Formula	Space group	Functional	Heat of formation [eV per atom]
NaLiCdO2	P3m1	DFT (PBEsol)	-1.37